Si9C7 (P3m1), lattice parameters set to Ge9C7 values / DFT (LDA) (remark: doubtful: a control may not isolate what it is meant to, or may not be quite as described) / density of electronic states g(E) within roughly 0.4 eV on either side of the Fermi level: 0.176 states/eV per atom
In4NP2Sb (P3m1), P3m1 order with 10% unlike pairs / hybrid DFT (HSE06) / density of electronic states g(E) within roughly 0.4 eV on either side of the Fermi level: 0.071 states/eV per atom
Nb2V2Cr6CoNi (P2/m) / hybrid DFT (HSE06) / density of electronic states g(E) within roughly 0.4 eV on either side of the Fermi level: 0.849 states/eV per atom
MnGe2 (P4/mmm), ferromagnetic (110) planes stacked antiferromagnetically / TM / density of electronic states g(E) within roughly 0.4 eV on either side of the Fermi level: 0.799 states/eV per atom / largest atomic spin magnetic moment: 0.722 μB
NbMoS4 (P-3m1) / rev-vdW-DF2 / density of electronic states g(E) within roughly 0.4 eV on either side of the Fermi level: 0.371 states/eV per atom
Mn5Ga2Ge (I-4m2), +1% biaxial strain in the (001) plane / hybrid DFT (HSE06) (remark: not the ground state) / density of electronic states g(E) within roughly 0.4 eV on either side of the Fermi level: 0.397 states/eV per atom / largest atomic spin magnetic moment: 4.457 μB
Ta3Pb (I-42m) / DFT (PBEsol) / density of electronic states g(E) within roughly 0.4 eV on either side of the Fermi level: 0.593 states/eV per atom / GH: 41.41 GPa / E_VRH: 114.0 GPa / isotropic Poisson ratio (VRH): 0.376 / isotropic aggregate VP: 3.627 km/s / vt (polycrystal): 1.617 km/s
TaNb2MoC4 (P-1), P-1 order / r²SCAN+SOC (remark: doubtful: the cells may differ in a second way, such as a distortion that only some of them made, so their differences needn't come from the stated change) / density of electronic states g(E) within roughly 0.4 eV on either side of the Fermi level: 0.287 states/eV per atom
Fe2NiIrGe8 (Immm) / DFT (PBEsol) / density of electronic states g(E) within roughly 0.4 eV on either side of the Fermi level: 0.381 states/eV per atom / degree of spin polarisation around EF: 18.16 % / largest atomic spin magnetic moment: 0.715 μB
TaTiRu10 (Pmmm) / r²SCAN-L / density of electronic states g(E) within roughly 0.4 eV on either side of the Fermi level: 1.040 states/eV per atom
ZrNi6Ge6 (P6/mmm) / DFT (r2SCAN) / density of electronic states g(E) within roughly 0.4 eV on either side of the Fermi level: 0.582 states/eV per atom / GH: 69.82 GPa / E_VRH: 183.7 GPa / elastic stiffness c11: 231.9 GPa / elastic stiffness c12: 121.6 GPa / elastic stiffness c13: 106.3 GPa
YZrTiNi9 (R3m), +2% isotropic strain within the (0001) plane / vdW-DF2 / density of electronic states g(E) within roughly 0.4 eV on either side of the Fermi level: 1.118 states/eV per atom
ordered Al0.5In0.5 (Amm2) / GAM / density of electronic states g(E) within roughly 0.4 eV on either side of the Fermi level: 0.452 states/eV per atom / energy difference ΔE with respect to the Pmma ordered configuration: 27.64 meV per atom
ZnNiO2 (R3m), 90° spin spiral / rev-vdW-DF2+U / density of electronic states g(E) within roughly 0.4 eV on either side of the Fermi level: 0.361 states/eV per atom / largest atomic spin magnetic moment: 1.555 μB / total energy relative to the ferromagnetically initialised calculation: 99.18 meV per Ni atom
SrAg2AuGa4 (I4/mmm), under uniaxial strain of +2.4% in the [001] direction / DFT (PBEsol) / density of electronic states g(E) within roughly 0.4 eV on either side of the Fermi level: 0.379 states/eV per atom / tension-positive uniaxial stress: 1.019 GPa
Fe6CoNi5 (P2/m), under 3 GPa / DFT (r2SCAN) / density of electronic states g(E) within roughly 0.4 eV on either side of the Fermi level: 0.654 states/eV per atom / degree of spin polarisation around EF: -59.20 % / largest atomic spin magnetic moment: 2.827 μB
AgSb2Br12 (P-1), +2.4% biaxial strain in the (001) plane / HISS / density of electronic states g(E) within roughly 0.4 eV on either side of the Fermi level: 0.188 states/eV per atom
PbSnCuSe3 (P21/m), on the lattice of BaSnCuSe3 / DFT (PBEsol) / density of electronic states g(E) within roughly 0.4 eV on either side of the Fermi level: 0.440 states/eV per atom
Nb4O5 (P4_2/nmc), -2.4% biaxial strain parallel to (110), zero out-of-plane strain / DFT (PBEsol) / density of electronic states g(E) within roughly 0.4 eV on either side of the Fermi level: 0.280 states/eV per atom / strain energy Es: 26.61 meV per atom / average of the two in-plane principal stresses (tension taken as positive): -15.55 GPa
NbPdSi (Pnma), -2.4% biaxial strain in the (010) plane / MS-B86bl (remark: doubtful: the average over energy may be far from the value at the Fermi level itself, and can even change the other way) / density of electronic states g(E) within roughly 0.4 eV on either side of the Fermi level: 0.546 states/eV per atom
V2Ti3Si4 (P2_1/c), -0.75% isotropic strain within the (001) plane / DFT (PBEsol) / density of electronic states g(E) within roughly 0.4 eV on either side of the Fermi level: 0.504 states/eV per atom / strain energy Es: 1.883 meV per atom / average of the two in-plane principal stresses (tension taken as positive): -2.880 GPa
CrHgTe4 (P2/m) / DFT (r2SCAN) / density of electronic states g(E) within roughly 0.4 eV on either side of the Fermi level: 0.413 states/eV per atom / largest atomic spin magnetic moment: 3.039 μB
ordered NbMnNiAl0.75Ga0.25 (P-43m) / DFT (LDA) / density of electronic states g(E) within roughly 0.4 eV on either side of the Fermi level: 0.841 states/eV per atom
CaY3Al8 (R3m), -3% isotropic strain within the (0001) plane / rVV10 / density of electronic states g(E) within roughly 0.4 eV on either side of the Fermi level: 0.535 states/eV per atom